wurtzite gallium nitride, Fe at the Ga position paired with interstitial N (Fe_Ga–N_i), charge -1, spin 3/2, about Cs symmetry, nucleus: Ga with 4 N at 1.86 to 1.94 Å, 3.35 Å from the atom with the most spin, mean of 2 alike | PBEsol on HSE06 geometries | ⁶⁹Ga nuclear quadrupole coupling eQV_zz/h -13.5 MHz | atomic spin population (Voronoi partitioning) 0.007 electrons
beta-gallium oxide, S at the O position paired with S at the O position (SO–SO), charge +1, spin 1/2, on the O site with 3 Ga at a mean 1.91 Å and the O site with 3 Ga at a mean 1.91 Å, about Ci symmetry, nucleus: Ga with 5 O at 1.91 to 2.12 Å and 1 S at 2.31 Å, 2.31 Å from the atom with the most spin, mean of 2 alike | r²SCAN on HSE06 geometries (remark: this charge is never the stable one) | ⁶⁹Ga nuclear quadrupole coupling eQV_zz/h -12.7 MHz | atomic spin population (Voronoi partitioning) -0.003 electrons